Simulation summary

crystal & space group & theory & shear elastic modulus [GPa] & tensile modulus [GPa] & transverse contraction ratio & density [g cm⁻³] & hydrostatic bulk modulus [GPa] & Ranganathan–Ostoja-Starzewski anisotropy index & experimental value \\
\hline
Pt5TlP & P4/mmm & r2SCAN & 53.7 & 149 & 0.38 & 17.8 & 211 & 1.9 & - \\
FeAuAl2 & P4/mmm & r2SCAN & 69.6 & 179 & 0.29 & 9.17 & 141 & 0.49 & - \\
ordered ScGa1.5Al0.5 & Fmmm & r2SCAN & 60.8 & 149 & 0.22 & 5.13 & 87.8 & 0.45 & - \\
C9H9F3N2O3S & P21 & r²SCAN+rVV10 & 5.5 & 14.8 & 0.35 & 1.79 & 15.4 & 2.9 & - \\
Sr5Rh2Bi & I4/mcm & r2SCAN & 17.6 & 44.6 & 0.27 & 5.45 & 31.0 & 0.42 & - \\
Hf6ZnGa & P4/mmm & r2SCAN & 61.5 & 156 & 0.27 & 12.7 & 112 & 0.21 & - \\
Tl2In3I5 & C2/m & r²SCAN+rVV10 & 6.4 & 17.2 & 0.34 & 5.58 & 17.9 & 11 & - \\
BaS2F10 & C2/c & r²SCAN+rVV10 & 8.3 & 21.8 & 0.31 & 3.51 & 16.4 & 2.9 & - \\
RhZnGa & Pmmm & r2SCAN & 58.7 & 153 & 0.31 & 7.91 & 129 & 2.0 & - \\
Ni2HfAl & P63/mmc & r2SCAN & 74.9 & 196 & 0.31 & 9.44 & 169 & 0.03 & - \\
LaIn3S6 & P21/m & r2SCAN & 27.9 & 73.7 & 0.32 & 4.96 & 66.2 & 0.41 & LaIn3S6 (orthorhombic, Pbam): density 4.1 g/cm³ (directly measured density) \\
GeNb3S6 & P63/mcm & r2SCAN & 50.0 & 121 & 0.21 & 4.56 & 65.1 & 0.64 & GeNb3S6 (2H-NbS2 superstructure, hexagonal): density 4.64 g/cm³ (calculated from lattice parameters, X-ray) \\
C22H24N4NiO8 & P-1 & r²SCAN+rVV10 & 8.6 & 22.8 & 0.33 & 1.63 & 17.7 & 7.5 & - \\
ordered Ta1.5Nb0.5Se & P4mm & r²SCAN+rVV10 & 51.4 & 128 & 0.25 & 11.7 & 65.4 & 2.7 & - \\
YAgAu2Zn2 & P-3m1 & r2SCAN & 34.8 & 93.7 & 0.35 & 10.8 & 97.7 & 0.32 & - \\
Sc4ZrNi & P4/mmm & r2SCAN & 30.6 & 79.9 & 0.31 & 4.20 & 68.2 & 1.2 & - \\